Simulation summary

hybrid DFT (HSE06) predicts that NaBaZnSb (space group F-43m) has a νH of 0.298, a vL (polycrystal) of 3.002 km s⁻¹, a transverse wave speed cT in a polycrystalline solid of 1.611 km s⁻¹ and a Debye temperature ΘD from the average sound velocity of 169.1 K.